First-principles data

| Crystal | Symmetry | System | Functional | Remark | Effective defect formation energy in the stoichiometric compound at low temperature [eV] |
|---|---|---|---|---|---|
| AuAl | P2₁/m | Au_Al, 2e Al sublattice, 1st-neighbour Au at 2.59 Å, β = 92° | RPBE + dilute-defect thermodynamics | not checked against measurements | 1.03 |
| CaSi2 | R-3m | interstitial Ca | PBEsol + dilute-defect thermodynamics | not checked against measurements | 3.68 |
| Al3Ni | Pnma | Ni on Al's site, the 8d Al site | RPBE + dilute-defect thermodynamics | not checked against measurements | 0.97 |
| Pd₂Al₃ | P3̄m1 | Alᵢ | PBEsol + dilute-defect thermodynamics | not checked against measurements | 0.59 |